{"compound": "Te_Se + V_Se pair on opposite faces of a free-standing 2H-WSe₂ monolayer", "method": "r2SCAN+rVV10+SOC", "remark": "such values missed their lab check", "trap level E_t − E_v (-/0) [eV]": 1.28, "trap depth E_c − E_t (-/0) [eV]": 0.13, "ε(0/-1) − E_vac [eV]": -3.81}
{"compound": "sinoite (Si₂N₂O)", "system": "Sb-on-Si substitution (SbSi), overall spin moment 0 μB when the defect charge is +1, 1 μB when it is 0", "method": "DD-r2SCAN", "trap level E_t − E_v (0/+) [eV]": 4.04, "trap depth E_c − E_t (0/+) [eV]": 4.01}